Crystal, Symmetry, Method, Bulk modulus [GPa]
Hf2PtNi3Al2 intermetallic, "P3m1, #156", MACE-MPA-0 (machine-learned potential), 172
Hf3Pt intermetallic, "Cmcm, #63", DFT (PBEsol), 132